First-principles data

| crystal | symmetry | method | volume [Å³/atom] |
|---|---|---|---|
| CuMoPtTa | Pmmm | r²SCAN+SOC | 14.9 |
| RbIrSe2 | R-3m | PET-OMAD-S (machine-learned potential) | 23.3 |
| AuCu3N | Pm-3m | TM | 11.8 |
| La4Pd3O8 | I4/mmm | MACE-MPA-0 (machine-learned potential) | 15.0 |
| Cs2InSb | Amm2 | SCAN+rVV10 | 48.2 |
| KLi2NaS2 | P4mm | r²SCAN | 19.7 |
| Li2PbSSe2 | Cmc21 | HSE | 25.5 |
| Pd5Cd | P4/mmm | optB88-vdW | 16.0 |